Computed values

crystal, space group, method, theoretical band gap [eV], experiment
CsLaZnTe3, #63, r2SCAN+rVV10, 1.9, "band gap 2.12 eV (orthorhombic, approximate)"